Ru(EtCp)2 adsorbed on Ru(0001), with a quarter layer of O in hcp hollows (2×2), 0.99 intact molecules per nm² | r2SCAN+rVV10 | deformation energy of the surface 0.04 eV | deformation energy of the adsorbate 0.55 eV | interaction energy of the deformed adsorbate and surface -2.01 eV | nonlocal dispersion term of the adsorption energy -1.02 eV
supported Ta_6 cluster on bare TiN(111), Ti-terminated, lowest-energy structure found, unreacted with the surface | r2SCAN+rVV10 (remark: this method missed its lab check; a larger cell may hold a lower, longer shape; the slab's magnetism may be an artefact) | energy per atom relative to the bulk metal 1.02 eV | binding energy per atom against free atoms (positive if bound) 7.28 eV | energy to split into adsorbed clusters of 4 and 2 atoms 1.79 eV | energy to split into adsorbed clusters of 3 and 3 atoms 1.89 eV
4H-silicon carbide in #186, substitutional copper on the silicon site, 4H polytype, charge -2, spin 1/2, on the hexagonal site of Si, about Cs symmetry, nucleus: Si with 4 C at 1.85 to 1.91 Å, 3.05 Å from the atom with the most spin, mean of 2 alike | PBEsol on HSE06 geometries (remark: rough, as it's sensitive to the k-mesh; the isotropic part lacks core polarization) | isotropic ²⁹Si hyperfine coupling a 7.35 MHz | axial ²⁹Si hyperfine coupling b (A∥ = a + 2b) -1.34 MHz
Cl-terminated (-111) surface of monoclinic HfO$_2$ with 9.2 Cl atoms per nm², reaction HfBr3* + Cl* → Hf vacancy + HfClBr3(g) at a top Hf atom (originally bonded to 4 O and 3 Cl), 1.31 nm² surface cell | rev-vdW-DF2//r2SCAN+rVV10 (remark: not checked against measurements; includes the strain of a crowded layer; may include a rearrangement of the surface) | desorption energy of the etch product 1.12 eV
HfAu in #129 | RPBE + Boltzmann transport with electron-phonon scattering (remark: the same calculation in r2SCAN missed its lab check on Hall coefficients for a constant mean free path) | ordinary weak-field Hall coefficient at 295 K (negative if electron-like) (field along a) -0.057 ×10⁻¹⁰ m³/C | ordinary weak-field Hall coefficient at 295 K (negative if electron-like) (field along c) 1.51 ×10⁻¹⁰ m³/C | ordinary weak-field Hall coefficient at 295 K (negative if electron-like) (averaged over directions) 0.467 ×10⁻¹⁰ m³/C | phonon-limited Hall mobility at 295 K (from the means over directions) 2.7 cm²/(V s)
Cu (111), bare, reaction Hf(NO3)4 → HfN4O12* (with its ring open) at a full inhibitor layer of acetic acid (bound by AcOH → C2H3O2* + ½ H2; 6.7 per nm²), 1.48 nm² supercell | r2SCAN+rVV10 (remark: an unconfirmed saddle; the inhibitors move aside, over an unknown barrier) | Bader charge of the reacting N atom at the transition state 0.65 e | Bader charge of the reacting O atom at the transition state -0.78 e
Si in Fd-3m, recoiling Si atom, bonded to 4 Si, 144-atom cell at 0 K, kicked about 3° off [110], 37° from pointing at a bonded neighbour, on a line that passes 0.2 Å from the Si atom 3.8 Å ahead, one trajectory after a recoil of 14.3 eV | r2SCAN molecular dynamics | kinetic energy of the struck atom (at 3.42 fs) 13.51 eV | kinetic energy of the struck atom (at 5.78 fs) 12.11 eV | kinetic energy of the struck atom (at 8.3 fs) 10.17 eV | kinetic energy of the struck atom (at 11.06 fs) 8.30 eV | kinetic energy of the struck atom (at 17.31 fs) 6.88 eV | kinetic energy of the struck atom (at 25.85 fs) 5.25 eV
wurtzite polymorph of GaN with 4.17 vacancies per 100 cation sites charge-balanced by 4.17 vacancies per 100 N sites, fully relaxed Ga$_{46}$N$_{46}$ supercell | HSE06 (remark: this method missed its lab check) | theoretical band gap (counting any defect levels) 1.9 eV
bare Cu(111) vs. a-SiO$_2$ (4.1 OH/nm²), initial uptake of (cyclopentadienyl)tris(dimethylamido)hafnium after the inhibitor benzenethiol (100 Pa; a layer with a one-molecule gap in each cell wherever it stays), precursor partial pressure 10 Pa | transition-state theory on r2SCAN+rVV10 (no better than guessing on published processes) (remark: this method missed its lab check on sticking probabilities; first steps on ideal surfaces, not a film's selectivity; one patch of a glass that a learned potential made; the limits are for a further step that takes 1 s or no time; the slab has a lower form; this approach missed its lab check on selectivity; uptake on Cu(111) is rough) | lower limit of log10 of the uptake rate on Cu(111) over that on SiO2 (150 °C) -33.8 | lower limit of log10 of the uptake rate on Cu(111) over that on SiO2 (250 °C) -28.6 | lower limit of log10 of the uptake rate on Cu(111) over that on SiO2 (350 °C) -25.0 | upper limit of log10 of the uptake rate on Cu(111) over that on SiO2 (150 °C) -25.0 | upper limit of log10 of the uptake rate on Cu(111) over that on SiO2 (250 °C) -21.5 | upper limit of log10 of the uptake rate on Cu(111) over that on SiO2 (350 °C) -19.0
BN in F-43m, Ta on B's site, neutral, 2 unpaired electrons, 1e20 defects/cm³ | HSE06 (partly with r2SCAN force constants) + T-matrix and Boltzmann transport (remark: the same calculation in r2SCAN missed its lab check; leaves out scattering by the defect's spin or reorientation; the force constants are rough) | lattice thermal conductivity at 300 K (with only the defect's mass change) 334 W/(m K) | lattice thermal conductivity at 300 K (with only the defect's force-constant change) 321 W/(m K)
In-Zn-O in the amorphous phase (In:Zn at. ratio 1:3), O atom (bonded to 4 Zn; 3.39 Å from the defect) at an O vacancy (charge +2; the missing O was bonded to 2 In and 2 Zn; nearest metals In at 2.1 Å, Zn at 2.6 Å, Zn at 2.6 Å, In at 2.7 Å and Zn at 3.2 Å) | r²SCAN (remark: not checked against measurements; a learned potential made the glass; includes a lasting rearrangement of the glass; without the cell's charged background, about 0.2 eV higher per unit of positive charge; with the core hole its sign may differ) | initial-state O 1s binding-energy shift (relative to its element's mean in the defect-free film) 0.01 eV | initial-state O 1s binding-energy shift (relative to the same atom without the defect) 0.31 eV
gas-phase reaction Ru3(CO)12 → 3 Ru(CO)4 | optB88-vdW//PBE0-D3(BJ) (remark: not checked against measurements) | dissociation enthalpy at 298 K 342.8 kJ/mol
SiO$_2$ (silica), Si knock-on, α-quartz type, PKA coordinated by 4 O, 180-atom supercell, 0 K, recoil direction [-0.76 1 -0.24 0.7], 9° from the direction to a bonded neighbor, impact parameter 0.2 Å with the O atom 1.6 Å ahead, PKA energy 29.7 eV, single trajectory | r2SCAN molecular dynamics | kinetic energy of the struck atom (at 37.07 fs) 0.07 eV | kinetic energy of the struck atom (at 56.87 fs) 0.01 eV | kinetic energy of the struck atom (at 82.84 fs) 0.49 eV | kinetic energy of the struck atom (at 123.93 fs) 0.87 eV | kinetic energy of the struck atom (at 185.37 fs) 0.13 eV | kinetic energy of the struck atom (at 278.12 fs) 0.10 eV
Al in Fm-3m, Sb on Al's site at the coherent twin boundary on (111), relative to its site in the bulk | r2SCAN (VASP) (remark: not checked against measurements) | site energy (0.0 Å from the fault's middle, in hexagonal stacking) -0.110 eV | site energy (2.3 Å from the fault's middle, in cubic stacking) -0.013 eV | site energy (4.6 Å from the fault's middle, in cubic stacking) -0.012 eV | site energy (6.9 Å from the fault's middle, in cubic stacking) -0.008 eV
reaction Ti(N(CH3)2)2(C2H4)Cl* → Ti(N(CH3)2)2Cl* + C2H4* on Al-terminated γ-TiAl(110) | harmonic transition-state theory on r2SCAN+rVV10//rev-vdW-DF2 (remark: the same calculation in rev-vdW-DF2 missed its lab check on barriers; the energy of spin polarization is rev-vdW-DF2's; the program warned about an electronic state; the slab's lower magnetic state isn't used) | log10 of the forward rate constant in s⁻¹ (200 °C) 6.3 | log10 of the forward rate constant in s⁻¹ (300 °C) 7.6 | log10 of the forward rate constant in s⁻¹ (400 °C) 8.6 | log10 of the backward rate constant in s⁻¹ (300 °C, per site at unit coverages) 6.3
gas-phase reaction SiH3Me + HF → SiH2MeF + H2 | PBE0-D3(BJ) | magnitude of the transition state's imaginary frequency 1091 cm-1 | F-H distance in the transition state (breaking bond) 1.218 Å | Si-H distance in the transition state (breaking bond) 1.708 Å | H-H distance in the transition state (forming bond) 0.959 Å | Si-F distance in the transition state (forming bond) 1.973 Å